Calculated properties

At the WC level, AuScHg in #194 (remark: doubtful: it includes the strain energy of another functional's geometry) shows an energy relative to the P-62m phase of -32.55 meV per atom.
According to PET-MAD-S 1.6 (machine-learned potential), CaAs in #194 (initial structure: wurtzite) has an energy relative to the P-62m phase of 505.5 meV per atom.
According to WC, SnAuSc in #194 (remark: doubtful: it includes the strain energy of another functional's geometry) has an energy relative to the P-62m phase of 0.13 meV per atom.
At the LAK level, InNiY in #12 (remark: doubtful: it includes the strain energy of another functional's geometry) shows an energy relative to the P-62m phase of 26.50 meV per atom.
At the WC level, Zn<sub>5</sub>Ag in #65 (remark: doubtful: it includes the strain energy of another functional's geometry) shows an energy relative to the P-62m phase of 42.84 meV per atom.
According to DFT-HSE06, InCa<sub>2</sub> in #63 (remark: doubtful: it includes the strain energy of another functional's geometry) has an energy relative to the P-62m phase of 105.7 meV per atom.
At the PBEsol+D3(BJ) level, Cu<sub>5</sub>Hg in #123 (remark: doubtful: it includes the strain energy of another functional's geometry) shows an energy relative to the P-62m phase of 2.19 meV per atom.
At the RPA@r2SCAN level, SnIrHf in #216 shows an energy relative to the P-62m phase of 24.37 meV per atom.